compound; space group; system; theory; remark; result
a single Cu adatom on one layer of pseudomorphic Ru on W(110); -; -; PBEsol; "the clean slab's structure differs between functionals; the added element's arrangement is assumed"; "nearest Ru neighbor distance in the transition-state geometry of the most favorable hop 2.43 Å; height above the topmost atom of the clean surface at the saddle point of the lowest-barrier hop 1.92 Å; net Bader charge at the saddle point of the lowest-energy hopping path -0.02 e; absolute Hirshfeld spin moment of the adatom at the saddle point of the easiest hop 0.00 μ_B"
reaction Si3H8* → SiH3SiH2SiH2* + H* on Si-terminated CoSi2(111) precovered with 2.7 Me-amd per nm²; -; 1.49 nm² cell, Me-amd: N,N'-dimethylacetamidinate; optB88-vdW//rev-vdW-DF2; "the same calculation in rev-vdW-DF2 missed its lab check on clean surfaces' barriers; the layer has a lower arrangement that the search missed"; "E_TS − E_IS, with the adsorbed reactant as initial state 0.86 eV; saddle-point energy with respect to the gaseous reactant 0.17 eV"
YAG (Y3Al5O12); Ia-3d, #230; Rh replacing Y; G0W0@r²SCAN + r²SCAN relaxation energies; "less sure for a partly filled d or f shell; the host's gap may be too narrow; not converged with the cell's size; not checked against measurements"; trap level E_t − E_v (2+/+) 1.25 eV
In-Ga-O in the amorphous phase (In:Ga at. ratio 1:5); -; O atom (bonded to 3 Ga at 1.88 to 1.96 Å), undefected host, quenched structure no. 8; LAK on r²SCAN geometries; "such values missed their lab check; a learned potential made the glass"; nuclear quadrupole coupling constant C_Q of ¹⁷O 4.54 MHz
reaction CO* → C* + O* on Al/Cu-terminated θ-CuAl2(101); -; -; RPBE//rev-vdW-DF2; -; "E_TS − E_IS, with the adsorbed reactant as initial state 0.67 eV; saddle-point energy with respect to the gaseous reactant 0.61 eV"
borophosphosilicate glass with three B and two P to 14 Si (modelled as Si28B6P4O75); -; reaction P=O + H2 → P(H)-OH of one molecule with one P=O bond, mean over 3 typical bonds; rev-vdW-DF2 on r²SCAN+rVV10 geometries; "the same calculation in r2SCAN+rVV10 missed its lab check on reaction energies; the glass is a bond-switching model"; reaction energy ΔE referenced to the isolated molecule and the bare glass, negative if favorable 0.66 eV
bare Ag(111); -; "surface Ag atom (bonded to 9 Ag, and to C of the adsorbate; 0.1 Å above the adsorbate-free surface's top heavy atom) beside the adsorbed product of the step ZnEt2 → ZnEt* + Et*, coverage 0.87 per nm²"; RPBE ΔSCF on r²SCAN+rVV10 geometries; "its lab check passed, but had no case like this; the product may have lower forms"; "Ag 3d5/2 BE (vs. E_F, one-point calibration to experiment) 368.14 eV; E_B(Ag 3d5/2) − E_B(substrate Ag 3d5/2) -0.18 eV"
2H polytype of WSe2 (P63/mmc) with tellurium replacing 6.25% of the selenium (2.0×10²¹ dopant atoms per cm³); -; bulk layered structure, periodically repeated neutral impurities, r2SCAN+rVV10 lattice of the pure host, spin-orbit coupling not included; TASK on r²SCAN+rVV10 geometries; not checked against measurements; "shift of the valence band maximum on doping, referenced to the host atomic cores 0.022 eV; fraction of spectral weight preserved at the valence band edge 98 %; percentage contribution of tellurium to the valence band maximum (VBM) 1.3 %; CBM shift upon doping, with host-core alignment -0.038 eV; unfolded weight at the conduction band edge E_c 98 %; CBM weight on Te 4.4 %"
hydroxylated m-HfO2(-111) with 2.3 terminal and 2.3 bridging OH groups per nm²; -; "band of the torsion of OH bonded to Hf (mixed with the motion of the slab's own bonds; one mode per cell) at the reacting site before the step O-H* + Si2Cl6 → O-Si(SiCl3)Cl2* + HCl (SiCl3 = trichlorosilyl), lateral cell size 1.3 nm²"; PBEsol; "not checked against measurements; less sure, as it couples to atoms that were held"; surface-normal component of the infrared intensity per cell 29 km/mol
a Si dangling bond (backed by two O and one Si) near the interface of SiO2 on Si(111); -; 1.4 Å into the amorphous SiO2 from interface 1, total charge 0, reaction: Si• + HCl → Si-Cl + H; RPBE; "one path at one site in one model; not checked against measurements"; ΔE_rxn (separated reactants → separated products) 0.51 eV
Si(100)-(2×1) with the dangling bond of each dimer atom saturated by H; -; "band of the rock of CH3 bonded to C (mixed with the C-C stretch of CH3 bonded to C; rock of CH3 bonded to N; the lower in wavenumber of 2 such; 3 modes per cell) at the reacting site after the step Si-H* + Hf(NEtMe)4 → Si-Hf(NEtMe)3* + HNEtMe, lateral cell size 1.2 nm²"; PBEsol; the product may have lower forms; harmonic vibrational frequency (intensity-weighted average) 1046 cm⁻¹
a-In–Ga–Zn–O with cation ratio In:Ga:Zn = 1:3:2; -; "Ga atom (with a share of the trapped electrons; neighbours O at 1.84, 1.89 and 1.90 Å; nearest metal Ga at 2.50 Å; 1.58 Å from the defect) at an O vacancy with one H 2.2 Å away (charge -1; as H on metal; the missing O was bonded to 3 Ga; the metals nearest to the vacant site are Ga at 1.6 Å, Ga at 1.6 Å, Ga at 2.5 Å, Ga at 3.2 Å and Ga at 3.3 Å)"; r²SCAN ΔSCF; "not checked against measurements; a learned potential made the glass; metals trap two of the electrons, and in HSE06 such forms are almost never as stable as charge +1; without the cell's charged background, about 0.2 eV higher per unit of positive charge"; Ga 2p core-level shift (CLS) from the mean Ga binding energy in the pristine film -0.42 eV